Calculated properties

| crystal | space group | system | method | remark | result |
|---|---|---|---|---|---|
| LuFe2 | Fd-3m | Ta substituting for Lu, 12.5% Ta | GGA-PBEsol | - | cell parameter a 6.977 Å; mean dopant-site bond length (CN = 16) 2.886 Å; volumetric strain based on volume per atom -1.357 % |
| monoclinic bismuth niobium oxide BiNbO₄(010) surface | P2/c | 11.5 Å film | GGA-PBE | - | surface energy σ 0.37 J/m2 |
| Pt2GeSi | Pmn21 | (010) surface, 11.6 Å film | rSCAN | - | WF 4.95 eV |
| TaWMo | Fmm2 | (100) surface, 6.4 Å film | PET-OMat-S (machine-learned potential) | - | surface energy σ 3.36 J/m2 |
| monoclinic intermetallic Co₂Al₅(100) surface | C2/m | 8.4 Å film | optB88-vdW | - | mean density of states in a window of roughly ±0.2 eV centred on EF 0.413 states/eV per atom |
| monoclinic GeHf₂O₆ | C2 | - | GGA-PBEsol | - | mean bond length at the Hf site for 4-fold coordination 1.972 Å |
| AlIn3P4 | P-43m | neutral In-on-Al antisite, 32-atom cell, from the pure elements | PET-OMat-S (machine-learned potential) | - | ΔEf 0.78 eV |
| TiCd | P4/nmm | (100) surface, 7.2 Å film | GGA-PBEsol | - | WF 3.76 eV |
| monoclinic hafnium titanium sulfide Hf₃TiS₈ | P2/m | two-dimensional crystal, 2 layers | HSE | - | ionisation energy 6.77 eV |
| rhombohedral yttrium indium nitride YInN₂ | R3̄m | neutral nitrogen vacancy, 28-atom cell, from the pure elements | MACE-MPA-0 (machine-learned potential) | - | ΔEf 2.11 eV |
| ruthenium oxide RuO₂ | - | film, in (100) orientation,, about 9 Å thick, with S for the outermost O | GGA-PBEsol | - | mean nearest-neighbor separation 1.970 Å; thickness between the outermost atoms 10.01 Å; distance from a substituted site to the nearest host atom in the film 2.254 Å |
| hexagonal magnesium yttrium carbide MgY₂C₂(112̄0) surface | P6̄m2 | 3.7 Å film | r²SCAN | doubtful: it includes the strain energy of another functional's geometry | surface energy σ 0.87 J/m2 |
| Mg2Cd2S2TeSe | Pm | - | r²SCAN | doubtful: it includes the strain energy of another functional's geometry | ΔHf -1.06 eV/atom |
| monoclinic BiSb₃Se₃Te₃ | Cm | neutral antimony vacancy (site 2 of 3), 30-atom cell | rev-vdW-DF2 | - | average outward breathing displacement of the defect's nearest neighbours -0.039 Å; max. displacement of host atoms 0.160 Å |
| orthorhombic titanium niobium silicide TiNbSi₄ | Pmma | - | PET-MAD-S 1.6 (machine-learned potential) | - | frequency of the lowest Γ-point optical mode (negative values denote imaginary frequencies) 77.05 cm-1 |
| tetragonal indium aluminum phosphide In₄AlP₅ | I4̄ | - | GGA-PBE | without LO-TO splitting | maximum zone-center phonon frequency (no LO-TO splitting) 395 cm-1 |
| TaMo3S5Te3 | Pm | neutral Ta-on-Te antisite (site 1 of 3), 24-atom cell, from the pure elements | r²SCAN+rVV10 | doubtful: it includes the strain energy of another functional's geometry | ΔEf 2.06 eV |
| LiCd | Fd-3m | (001) surface, 11.3 Å film | BLYP | - | mean density of states in a window of roughly ±0.2 eV centred on EF 0.334 states/eV per atom |
| zinc blende FeN(110) surface | - | 7.4 Å film | RPBE | doubtful | mean density of states in a window of roughly ±0.2 eV centred on EF 0.538 states/eV per atom |
| low cristobalite (O₂Si) | - | neutral silicon vacancy, 24-atom cell | GGA-PBEsol | - | net spin magnetic moment per cell 4 Bohr magnetons; largest local magnetic moment (spin contribution) 0.569 Bohr magnetons |
| In2AlAs2Sb | Imm2 | - | HSE | - | calculated bandgap 0.69 eV |
| monoclinic manganese vanadium oxide MnVO₄(001) surface | P2₁/c | 4.9 Å film | GGA-PBE | - | ionisation energy 6.43 eV |
| intermetallic FeRh | - | film, in (110) orientation,, about 10 Å thick, with Al for the outermost Fe | GGA-PBEsol | - | WF 4.87 eV |
| rhombohedral cobalt platinum silicide Co₃PtSi₄ | R3 | - | GGA-PBEsol | - | cell parameter a 6.349 Å; cell parameter along the c axis 7.881 Å |
| triclinic AsB₄N₂P | P1 | - | GFN1-xTB (tight binding) | - | calculated bandgap 0.00 eV |
| orthorhombic CNTi₂ | Cmmm | tin replacing titanium (site 1 of 4), 12.5% Sn | r²SCAN | - | cell parameter a 6.156 Å; b 12.36 Å; cell parameter along the c axis 4.307 Å; mean dopant-site bond length (CN = 6) 2.190 Å; volumetric strain based on volume per atom 4.140 % |
| monoclinic titanium tantalum vanadium oxide TiTaV₂O₈ | P2/m | - | PW91 | doubtful: it includes the strain energy of another functional's geometry | enthalpy of mixing ΔH_mix from the P2/m end members TiV₃O₈ and TiTa₃O₈ -53.30 meV/atom |
| orthorhombic titanium niobium oxide TiNbO₄(100) surface | Cmmm | 9.9 Å film | GGA-PBEsol | - | WF 4.80 eV |
| monoclinic S₂Se | C2 | - | PBE+D3(BJ) | doubtful | cell parameter a 7.477 Å; b 3.991 Å |
| In6AlP3Sb4 | Cm | Si substituting for In (site 4 of 6), 1 in 18 | DFT-LDA | doubtful | net spin magnetic moment per cell 0.000 Bohr magnetons; largest local magnetic moment (spin contribution) 0.000 Bohr magnetons |
| tetragonal zinc gallium oxide ZnGa₂O₄ | I4₁/amd | fluorine replacing oxygen, 1 in 16 | GGA-PBE | - | cell parameter a 6.042 Å; cell parameter along the c axis 8.540 Å; mean dopant-site bond length (CN = 4) 2.219 Å; volumetric strain based on volume per atom 2.840 % |
| orthorhombic intermetallic WMo(010) surface | Cmmm | 8.9 Å film | revPBE | doubtful: it includes the strain energy of another functional's geometry | surface energy σ 2.88 J/m2 |